Relaxed structures from a DFT study of the reaction SiH3N(CH3)2* → N(CH3)2* + SiH3* on Si-terminated TaSi2(10-12) precovered with 7.9 CH3 per nm²

They can include metastable forms and reference structures, such as a clean host or a free molecule. Learned potentials proposed many of the starting structures, and made any amorphous part.

A slab (C12H36Si60Ta27), relaxed in rev-vdW-DF2 with the first 45 atoms held:
135
Lattice="14.3049 0 0 -4.6427 10.6756 0 0 0 25" pbc="T T F"
Si 10.787 1.638 6
Si 6.519 2.264 6.038
Si -0.298 5.197 6
Si 9.74 5.822 6.038
Si 2.923 8.755 6
Si -1.344 9.381 6.038
Si 13.721 0.529 6.488
Si 2.636 4.087 6.488
Si 5.857 7.646 6.488
Ta 8.317 0.564 6.88
Si 4.068 1.101 6.86
Ta 11.538 4.123 6.88
Si 7.289 4.66 6.86
Ta 0.454 7.681 6.88
Si 10.509 8.218 6.86
Ta 0.257 3.004 7.31
Ta 3.478 6.563 7.31
Ta 6.698 10.121 7.31
Ta 1.67 0.107 7.74
Ta 4.891 3.665 7.74
Ta 8.112 7.224 7.74
Si 9.069 3.049 7.759
Si -2.015 6.607 7.759
Si 1.205 10.166 7.759
Si 12.182 1.921 8.132
Si 1.098 5.48 8.132
Si 4.319 9.038 8.132
Si 6.761 2.045 8.581
Si 2.493 2.671 8.62
Si 9.981 5.604 8.581
Si 5.714 6.229 8.62
Si -1.103 9.162 8.581
Si 8.935 9.788 8.62
Si 9.695 0.936 9.069
Si -1.389 4.494 9.069
Si 1.831 8.053 9.069
Si 0.042 1.508 9.442
Si 3.263 5.067 9.442
Si 6.483 8.625 9.442
Ta 4.291 0.971 9.461
Ta 7.512 4.53 9.461
Ta 10.733 8.088 9.461
Ta 10.536 3.411 9.891
Ta -0.548 6.97 9.891
Ta 2.672 10.528 9.891
Ta 11.951 0.513 10.288
Si 5.039 3.464 10.292
Ta 0.867 4.053 10.255
Si 8.281 7.025 10.317
Ta 4.09 7.62 10.304
Si -2.8 10.579 10.365
Si 8.177 2.326 10.662
Si 11.4 5.87 10.665
Si 0.31 9.429 10.696
Si 2.73 2.486 11.141
Si 4.91 10.224 11.138
Si 12.78 3.065 11.295
Si 5.932 6.038 11.28
Si 1.684 6.625 11.277
Si 9.133 9.567 11.277
Si 8.844 4.93 11.729
Si 5.615 1.381 11.77
Si -2.184 8.522 11.779
Ta 6.707 8.559 11.949
Ta 3.558 4.952 11.952
Ta 0.295 1.359 12.059
Si 10.326 1.953 12.113
Si 2.479 9.031 12.125
Si -0.781 5.492 12.192
Ta 6.561 3.772 12.304
Ta 9.801 7.306 12.382
Ta 3.243 0.353 12.535
Ta 7.942 0.882 12.774
Si 1.182 4.32 12.848
Ta 11.067 4.455 12.762
Si 11.97 0.358 12.904
Si 4.415 7.715 12.877
Ta 0.084 8.027 12.866
Si 7.415 6.354 13.249
Si 4.23 2.777 13.368
Si -3.695 9.791 13.396
Si 0.994 10.35 13.537
Si 8.858 3.256 13.604
Si -2.23 6.686 13.726
Si 5.187 9.958 13.768
Si 1.685 2.306 14.003
H 3.834 5.33 13.998
H -1.551 3.989 14.158
C 3.844 6.453 14.193
Si 13.336 1.559 14.415
H 9.325 7.565 14.378
H 2.847 6.707 14.568
C 9.527 8.678 14.575
H 8.514 9.082 14.707
H -1.362 10.667 14.741
H 11.322 3.005 14.822
C -2.293 10.048 14.801
H 7.607 0.916 14.907
C 12.418 3.176 14.851
C 6.686 0.253 15.038
H 4.571 6.509 15.018
C 0.631 7.693 15.038
C 7.225 6.068 15.142
H -1.941 9.065 15.129
C 4.932 3.024 15.167
H 6.035 3.069 15.176
H 0.619 6.61 15.257
H 1.628 8.073 15.314
H 6.371 5.433 15.41
H 8.136 5.558 15.494
H 10.05 8.613 15.54
H 4.566 3.981 15.568
C 5.388 9.607 15.649
H 2.416 10.037 15.559
H -2.877 10.527 15.601
H 6.069 0.844 15.725
C -2.277 6.524 15.65
H 7.126 7.031 15.668
H -0.068 8.164 15.751
H 4.613 2.229 15.857
C 1.722 2.698 15.877
H 12.641 3.566 15.857
H 11.097 6.008 15.931
H 6.332 9.091 15.876
H -1.424 5.911 15.973
H 4.561 8.979 16.019
C 13.385 0.734 16.139
H 2.488 3.464 16.056
H 0.759 3.117 16.2
H -2.219 7.471 16.206
H 5.36 10.557 16.205
H 9.449 10.584 16.265
H 12.381 0.357 16.387
H 1.954 1.824 16.504
H 13.632 1.507 16.882
